Simulation summary

We ran vdW-DF-cx on a neutral arsenic-on-selenium antisite in La4BiAs2Se in P2/m (32-atom supercell, elemental reference states) (remark: doubtful: it includes the strain energy of another functional's geometry) and found that its formation energy is 1.12 eV.